Simulation summary

[HSE06] Cl₆CsHgTl (P312), (112̄0)-oriented surface, 3.4-Å-thick slab: γ_surf = 0.04 J m-2